Task: estimate the PBEsol result for the (110) surface of A15 IrMo₃.
Answer: γ_surf 3.23 J/m²

Q: What does the study of doping limits (r2SCAN, against HSE06's band edges) give for InS₃Y in Pnma, #62?
A: The lowest Fermi level attainable by p-type doping, referenced to the VBM is 0.13 eV and the n-type doping limit (E_CBM − E_F) is 0.27 eV.

Task: estimate the r2SCAN result for CuAl3As2Se2 in P-4m2.
Answer: volume 22.2 Å^3/atom

Q: What does r2SCAN+rVV10 give for BaPdSb2 in Cmcm?
A: The volumetric mass density is 7.23 g/cm^3, the formation energy with respect to competing phases is -31 meV atom⁻¹, the atomisation energy per atom is 3.98 eV/atom and the DOS at the Fermi level is 0.29 per eV per atom.

Q: What does r2SCAN give for the (0001) surface of chromium titanium aluminum carbide in P6₃/mmc, #194?
A: The H₂ adsorption energy ΔE_ads in the molecular state from r2SCAN is -0.67 eV.

Task: estimate the r2SCAN+rVV10 result for Be₈Cd₃₁RhTe₄₀ in P1, #1.
Answer: shear modulus μ 17 GPa and Young's modulus E 46 GPa

Q: What does HSE06 give for Nb₆O₁₆Sr in Amm2, #38?
A: The theoretical minimum vertical gap between the valence and conduction bands is 3.79 eV and the theoretical E_gap with SO coupling is 3.13 eV.

Task: estimate the the study of adsorption in HSE06 (starting from r2SCAN's structures) result for the (210) surface of ZrMoGe in Pnma.
Answer: ΔE_ads(CO) at the HSE06 level -2.25 eV